First-principles data

formula & space group & system & functional & N↑ − N↓ summed over all Ga atoms [electrons] & N↑ − N↓ summed over all In atoms [electrons] & N↑ − N↓ summed over all Mn atoms [electrons] & N↑ − N↓ summed over all O atoms [electrons] & N↑ − N↓ summed over all Zn atoms [electrons] \\
\hline
monoclinic InGaZnO4 & #10 & Mn_{Ga} center, row-ordered Ga/Zn, charge state +2, S = 1, approximately Cs symmetry & r²SCAN on HSE06 geometries & 0.01 & 0.01 & 1.89 & 0.10 & -0.01 \\